First-principles data

compound & space group & case & theory & result \\
\hline
CuAl₂ & No. 140 & unsupported Ø 1.48 nm nanowire with [110] axial orientation, made, Al₆₈Cu₃₄ per period, 102 atoms in total & DFT-r2SCAN & fractional coordination loss 1 − ⟨Z⟩/Z_bulk of the ideal cut (neighbors within 3.06 Å) 16 %; ratio of undercoordinated to total atoms Nuc/N_tot for the ideal bulk truncation 55 % \\
TaN & P-6m2 & free-standing 1.14 nm diameter [2-1-10] nanowire, 28 atoms per repeat, as Ta14N14 & DFT-r2SCAN & fractional coordination loss 1 − ⟨Z⟩/Z_bulk of the ideal cut (neighbors within 2.67 Å) 19 %; ratio of undercoordinated to total atoms Nuc/N_tot for the ideal bulk truncation 50 % \\
RuSi & No. 221 & unsupported Ø 0.81 nm nanowire with [100] axial orientation, made, Ru₆Si₆ per period, 12 atoms in total & DFT-r2SCAN & fractional coordination loss 1 − ⟨Z⟩/Z_bulk of the ideal cut (neighbors within 3.03 Å) 31 %; ratio of undercoordinated to total atoms Nuc/N_tot for the ideal bulk truncation 83 % \\
Ag & No. 225 & unsupported Ø 1.31 nm nanowire with [100] axial orientation, made, 32 atoms per unit cell & DFT-r2SCAN & fractional coordination loss 1 − ⟨Z⟩/Z_bulk of the ideal cut (neighbors within 3.48 Å) 22 %; ratio of undercoordinated to total atoms Nuc/N_tot for the ideal bulk truncation 62 % \\
CoAl & No. 221 & unsupported Ø 0.66 nm nanowire with [110] axial orientation, made, Al₆Co₆ per period, 12 atoms in total & DFT-PBEsol & fractional coordination loss 1 − ⟨Z⟩/Z_bulk of the ideal cut (neighbors within 2.93 Å) 39 %; ratio of undercoordinated to total atoms Nuc/N_tot for the ideal bulk truncation 92 % \\
Mo & No. 229 & unsupported Ø 1.69 nm nanowire with [100] axial orientation, made, 45 atoms per unit cell & DFT-r2SCAN & fractional coordination loss 1 − ⟨Z⟩/Z_bulk of the ideal cut (neighbors within 3.28 Å) 16 %; ratio of undercoordinated to total atoms Nuc/N_tot for the ideal bulk truncation 53 % \\
TiN & No. 225 & unsupported Ø 1.19 nm nanowire with [100] axial orientation, made, Ti₂₅N₂₅ per period, 50 atoms in total & DFT-r2SCAN & fractional coordination loss 1 − ⟨Z⟩/Z_bulk of the ideal cut (neighbors within 2.54 Å) 13 %; ratio of undercoordinated to total atoms Nuc/N_tot for the ideal bulk truncation 64 % \\
NbP & No. 109 & unsupported Ø 1.21 nm nanowire with [100] axial orientation, made, Nb₁₂P₁₂ per period, 24 atoms in total & DFT-r2SCAN & fractional coordination loss 1 − ⟨Z⟩/Z_bulk of the ideal cut (neighbors within 3.06 Å) 18 %; ratio of undercoordinated to total atoms Nuc/N_tot for the ideal bulk truncation 50 % \\
Rh & Fm-3m & free-standing 1.21 nm diameter [100] nanowire, 32 atoms per repeat & DFT-r2SCAN & fractional coordination loss 1 − ⟨Z⟩/Z_bulk of the ideal cut (neighbors within 3.23 Å) 22 %; ratio of undercoordinated to total atoms Nuc/N_tot for the ideal bulk truncation 62 % \\
MoSi2 & I4/mmm & free-standing 0.95 nm diameter [110] nanowire, 24 atoms per repeat, as Mo8Si16 & DFT-r2SCAN & fractional coordination loss 1 − ⟨Z⟩/Z_bulk of the ideal cut (neighbors within 3.13 Å) 27 %; ratio of undercoordinated to total atoms Nuc/N_tot for the ideal bulk truncation 75 % \\
NiSi₂ & No. 225 & unsupported Ø 1.97 nm nanowire with [110] axial orientation, made, Ni₃₀Si₅₉ per period, 89 atoms in total & DFT-r2SCAN & fractional coordination loss 1 − ⟨Z⟩/Z_bulk of the ideal cut (neighbors within 2.8 Å) 12 %; ratio of undercoordinated to total atoms Nuc/N_tot for the ideal bulk truncation 42 % \\
Mo₂N & No. 141 & unsupported Ø 0.8 nm nanowire with [100] axial orientation, made, Mo₁₂N₆ per period, 18 atoms in total & DFT-r2SCAN & fractional coordination loss 1 − ⟨Z⟩/Z_bulk of the ideal cut (neighbors within 2.51 Å) 17 %; ratio of undercoordinated to total atoms Nuc/N_tot for the ideal bulk truncation 67 % \\